PBE+D3(BJ) gives ordered Hf0.5Zr0.5SiO4 [Amm2, #38] a mean electron mass of 0.39 electron masses.
PET-OMat-S (machine-learned potential) gives Ag2PdH4 [I4/mmm, #139] an elastic constant C11 of 119.6 GPa, an elastic constant C12 of 27.80 GPa, an elastic constant C13 of 54.35 GPa, an elastic constant C33 of 107.8 GPa and an elastic constant C44 of -20.20 GPa.